Calculated properties

## Nb2N in Pnnm
r²SCAN results
bulk modulus: 264 GPa

## Ba2LaRhO6 in Fm-3m
r²SCAN results
bulk modulus: 133 GPa